Computed values

InSnAsSe (R3m), temperature: 300, bands: hse06, carriers: electrons, doping: 19 / AMSET without the carriers' screening of phonons (r²SCAN's bands fitted to HSE06's, with spin-orbit coupling) / electron mobility at 300 K (AMSET) 286 cm²/Vs / electron mobility μ$_e$ at 300 K along the second-highest-mobility axis (AMSET) 262 cm²/Vs / ratio of POP to total scattering rate for electrons in the pristine crystal at T = 300 K 86 % / polar optical phonon scattering rate of electrons in the pure crystal at 300 K 18.2 per ps / electron mobility at n = 10¹⁹ cm⁻³ and 300 K (AMSET) 163 cm²/Vs / electrical conductivity at an electron concentration of 10¹⁹ cm⁻³ and 300 K (AMSET) 261 S/cm
AgCd$_2$InS$_4$ (Cm) / AMSET without the carriers' screening of phonons (r²SCAN's bands fitted to HSE06's, with spin-orbit coupling) / electron mobility at 300 K (AMSET) 215 cm²/Vs / AMSET-calculated power factor (PF) at 300 K, maximised over electron concentration 2.4 μW/(cm K²) / AMSET thermopower at n = 10¹⁹ cm⁻³ and T = 300 K -109 uV/K / zT_max (n-type, 300 K, assumed κ$_{lat}$) 0.07 / electron mobility μ$_e$ at 300 K along the second-highest-mobility axis (AMSET) 208 cm²/Vs / polar optical phonon scattering rate of electrons in the pure crystal at 300 K 41.3 per ps
BeCdGe2P4 (I-4) / AMSET without the carriers' screening of phonons (r²SCAN's bands fitted to HSE06's, with spin-orbit coupling) / electron mobility at 300 K (AMSET) 868 cm²/Vs / AMSET-calculated power factor (PF) at 300 K, maximised over electron concentration 22.8 μW/(cm K²) / AMSET thermopower at n = 10¹⁹ cm⁻³ and T = 300 K -223 uV/K / zT_max (n-type, 300 K, assumed κ$_{lat}$) 0.48 / electron mobility μ$_e$ at 300 K along the second-highest-mobility axis (AMSET) 944 cm²/Vs / polar optical phonon scattering rate of electrons in the pure crystal at 300 K 5.9 per ps
Li$_2$SrZr$_2$N$_4$ (R$\bar{3}$m), temperature: 300, bands: hse06, carriers: electrons, doping: 19 / AMSET without the carriers' screening of phonons (r²SCAN's bands fitted to HSE06's, with spin-orbit coupling) / electron mobility at 300 K (AMSET) 132 cm²/Vs / electron mobility μ$_e$ at 300 K along the second-highest-mobility axis (AMSET) 168 cm²/Vs / ratio of POP to total scattering rate for electrons in the pristine crystal at T = 300 K 95 % / polar optical phonon scattering rate of electrons in the pure crystal at 300 K 24.9 per ps / electron mobility at n = 10¹⁹ cm⁻³ and 300 K (AMSET) 102 cm²/Vs / electrical conductivity at an electron concentration of 10¹⁹ cm⁻³ and 300 K (AMSET) 163 S/cm
TiAuAl (F$\bar{4}$3m), temperature: 300, bands: hse06, carriers: electrons, doping: 19 / AMSET without the carriers' screening of phonons (r²SCAN's bands fitted to HSE06's, with spin-orbit coupling) / electron mobility at 300 K (AMSET) 251 cm²/Vs / electron mobility μ$_e$ at 300 K along the second-highest-mobility axis (AMSET) 251 cm²/Vs / ratio of POP to total scattering rate for electrons in the pristine crystal at T = 300 K 96 % / polar optical phonon scattering rate of electrons in the pure crystal at 300 K 9.3 per ps / electron mobility at n = 10¹⁹ cm⁻³ and 300 K (AMSET) 135 cm²/Vs / electrical conductivity at an electron concentration of 10¹⁹ cm⁻³ and 300 K (AMSET) 216 S/cm
MgCdSb$_2$ (P2$_1$2$_1$2$_1$), temperature: 300, bands: hse06, carriers: electrons, doping: 19 / AMSET without the carriers' screening of phonons (r²SCAN's bands fitted to HSE06's, with spin-orbit coupling) / electron mobility at 300 K (AMSET) 216 cm²/Vs / electron mobility μ$_e$ at 300 K along the second-highest-mobility axis (AMSET) 259 cm²/Vs / ratio of POP to total scattering rate for electrons in the pristine crystal at T = 300 K 96 % / polar optical phonon scattering rate of electrons in the pure crystal at 300 K 27.5 per ps / electron mobility at n = 10¹⁹ cm⁻³ and 300 K (AMSET) 166 cm²/Vs / electrical conductivity at an electron concentration of 10¹⁹ cm⁻³ and 300 K (AMSET) 266 S/cm
spinel zinc gallate (Fd$\bar{3}$m), temperature: 300, bands: hse06, carriers: electrons, doping: 19 / AMSET (r²SCAN's bands fitted to HSE06's, with spin-orbit coupling) / electron mobility at 300 K (AMSET) 304 cm²/Vs / electron mobility μ$_e$ at 300 K along the second-highest-mobility axis (AMSET) 304 cm²/Vs / ratio of POP to total scattering rate for electrons in the pristine crystal at T = 300 K 95 % / polar optical phonon scattering rate of electrons in the pure crystal at 300 K 19.5 per ps / electron mobility at n = 10¹⁹ cm⁻³ and 300 K (AMSET) 161 cm²/Vs / electrical conductivity at an electron concentration of 10¹⁹ cm⁻³ and 300 K (AMSET) 257 S/cm; vs expt.: electron mobility = 107 cm²/(V s) (spinel, single crystal, 1.2e+19 carriers per cm³, 298 K, highest measured value, n-type)
osmium diantimonide (Pnnm), temperature: 300, bands: hse06, carriers: electrons, doping: 19 / AMSET without the carriers' screening of phonons (r²SCAN's bands fitted to HSE06's, with spin-orbit coupling) / electron mobility at 300 K (AMSET) 88 cm²/Vs / electron mobility μ$_e$ at 300 K along the second-highest-mobility axis (AMSET) 109 cm²/Vs / ratio of POP to total scattering rate for electrons in the pristine crystal at T = 300 K 98 % / polar optical phonon scattering rate of electrons in the pure crystal at 300 K 31.8 per ps / electron mobility at n = 10¹⁹ cm⁻³ and 300 K (AMSET) 68 cm²/Vs / electrical conductivity at an electron concentration of 10¹⁹ cm⁻³ and 300 K (AMSET) 109 S/cm
Ge$_5$Te$_3$SeS (R3m), temperature: 300, bands: hse06, carriers: electrons, doping: 19 / AMSET without the carriers' screening of phonons (r²SCAN's bands fitted to HSE06's, with spin-orbit coupling) / electron mobility at 300 K (AMSET) 306 cm²/Vs / electron mobility μ$_e$ at 300 K along the second-highest-mobility axis (AMSET) 231 cm²/Vs / ratio of POP to total scattering rate for electrons in the pristine crystal at T = 300 K 76 % / polar optical phonon scattering rate of electrons in the pure crystal at 300 K 21.4 per ps / electron mobility at n = 10¹⁹ cm⁻³ and 300 K (AMSET) 288 cm²/Vs / electrical conductivity at an electron concentration of 10¹⁹ cm⁻³ and 300 K (AMSET) 461 S/cm
spinel CdGa2O4 (Fd-3m), temperature: 300, bands: hse06, carriers: electrons, doping: 19 / AMSET (r²SCAN's bands fitted to HSE06's, with spin-orbit coupling) / electron mobility at 300 K (AMSET) 302 cm²/Vs / electron mobility μ$_e$ at 300 K along the second-highest-mobility axis (AMSET) 302 cm²/Vs / ratio of POP to total scattering rate for electrons in the pristine crystal at T = 300 K 97 % / polar optical phonon scattering rate of electrons in the pure crystal at 300 K 21.7 per ps / electron mobility at n = 10¹⁹ cm⁻³ and 300 K (AMSET) 178 cm²/Vs / electrical conductivity at an electron concentration of 10¹⁹ cm⁻³ and 300 K (AMSET) 285 S/cm
Hf2ZrN4 (Cmcm) / AMSET without the carriers' screening of phonons (r²SCAN's bands fitted to HSE06's, with spin-orbit coupling) / electron mobility at 300 K (AMSET) 147 cm²/Vs / AMSET-calculated power factor (PF) at 300 K, maximised over electron concentration 6.6 μW/(cm K²) / AMSET thermopower at n = 10¹⁹ cm⁻³ and T = 300 K -197 uV/K / zT_max (n-type, 300 K, assumed κ$_{lat}$) 0.19 / electron mobility μ$_e$ at 300 K along the second-highest-mobility axis (AMSET) 114 cm²/Vs / polar optical phonon scattering rate of electrons in the pure crystal at 300 K 24.5 per ps
CaSc$_2$Se$_4$ (P2/m) / AMSET without the carriers' screening of phonons (r²SCAN's bands fitted to HSE06's, with spin-orbit coupling) / electron mobility at 300 K (AMSET) 47 cm²/Vs / AMSET-calculated power factor (PF) at 300 K, maximised over electron concentration 4.2 μW/(cm K²) / AMSET thermopower at n = 10¹⁹ cm⁻³ and T = 300 K -229 uV/K / zT_max (n-type, 300 K, assumed κ$_{lat}$) 0.10 / electron mobility μ$_e$ at 300 K along the second-highest-mobility axis (AMSET) 61 cm²/Vs / polar optical phonon scattering rate of electrons in the pure crystal at 300 K 78.8 per ps